First-principles data

hexagonal AuAl (P-6m2, hexagonal), tin dopant on an aluminum site, 1 in 12 | optB88-vdW (remark: doubtful: it includes the strain energy of another functional's geometry) | substitution energy E_sub 1.34 eV